Calculated properties

## GaVO$_{4}$ (gallium vanadate) in Cmcm, #63
TASK results
remark: doubtful
conduction-band effective mass: 3.25 m_0